Formula & Space group & System & Theory & Result \\
\hline
Pd5As & C2/m & - & r²SCAN & electronic DOS in a window of about ±0.4 eV centered on the Fermi energy 0.597 states/eV per atom \\
TiTa$_2$VS$_8$ & P2/m & cell parameters taken from HfTa$_2$VS$_8$ & vdW-DF2 & electronic DOS in a window of about ±0.4 eV centered on the Fermi energy 0.553 states/eV per atom; spin polarization near E$_F$ 27.10 %; maximum atom-resolved spin moment 1.475 μ_B \\
Mo2InGaO8 & Imm2 & at 7.5 GPa & PBEsol & electronic DOS in a window of about ±0.4 eV centered on the Fermi energy 0.385 states/eV per atom; spin polarization near E$_F$ 34.00 %; maximum atom-resolved spin moment 0.930 μ_B \\
Pt3TiTeSe7 & Cm & - & HSE06+D3(BJ) & electronic DOS in a window of about ±0.4 eV centered on the Fermi energy 0.076 states/eV per atom \\
La$_4$Sc$_4$Ge$_4$CN & Cmmm & +0.8% [100] uniaxial strain & PBEsol & electronic DOS in a window of about ±0.4 eV centered on the Fermi energy 0.499 states/eV per atom; strain energy per atom 0.731 meV/atom; σ (uniaxial, tension positive) 1.451 GPa \\
CaMgY$_2$O$_8$ & Cm & - & LDA & electronic DOS in a window of about ±0.4 eV centered on the Fermi energy 0.747 states/eV per atom \\
Cu$_3$Ag$_6$In$_2$ & C2/m & cell parameters taken from Au$_3$Ag$_6$In$_2$ & HSE06 & electronic DOS in a window of about ±0.4 eV centered on the Fermi energy 0.248 states/eV per atom \\
Mn$_2$Co$_3$Pt$_4$Ni$_3$ & P2/m & (001) in-plane biaxial strain of +1.5% & r²SCAN & electronic DOS in a window of about ±0.4 eV centered on the Fermi energy 0.854 states/eV per atom; spin polarization near E$_F$ -52.70 %; maximum atom-resolved spin moment 3.719 μ_B \\
Pd$_2$Cu$_{13}$ & P$\bar{1}$ & - & HSE06 & electronic DOS in a window of about ±0.4 eV centered on the Fermi energy 0.248 states/eV per atom \\
Cr$_2$Pt$_9$Cu & P4/mmm & - & vdW-DF2 & electronic DOS in a window of about ±0.4 eV centered on the Fermi energy 1.084 states/eV per atom; spin polarization near E$_F$ 34.08 %; maximum atom-resolved spin moment 2.369 μ_B \\
Al2B5N4As3 & Imm2 & on the lattice of Al2B5N4P3 & OFR2 & electronic DOS in a window of about ±0.4 eV centered on the Fermi energy 0.181 states/eV per atom \\
Fe$_9$Al$_2$In & P$\bar{3}$m1 & - & HSE06 & electronic DOS in a window of about ±0.4 eV centered on the Fermi energy 0.435 states/eV per atom; spin polarization near E$_F$ -47.28 %; maximum atom-resolved spin moment 3.105 μ_B \\
magnesium silicide & Pnma & +1.6% [001] uniaxial strain & r²SCAN & electronic DOS in a window of about ±0.4 eV centered on the Fermi energy 0.173 states/eV per atom; strain energy per atom 1.909 meV/atom; σ (uniaxial, tension positive) 1.949 GPa \\
Mo$_2$Ti$_2$S$_3$Te$_5$ & P3m1 & - & LDA & electronic DOS in a window of about ±0.4 eV centered on the Fermi energy 0.487 states/eV per atom \\
Ir2Rh4Al3Sn3 & Pmmm & - & TASK & electronic DOS in a window of about ±0.4 eV centered on the Fermi energy 0.355 states/eV per atom \\
TiAg$_6$Al$_5$ & Cmmm & - & PBEsol & electronic DOS in a window of about ±0.4 eV centered on the Fermi energy 0.447 states/eV per atom \\